According to B3LYP, Al3As2Sb [#119] ((001) biaxial strain, ε = -1%) has a computed E_g (direct) of 2.470 eV.

At the GW (G₀W₀@PBE) level, 1T-SnSSe ((0001) biaxial strain, ε = -1%) shows a computed E_g (direct) of 2.013 eV.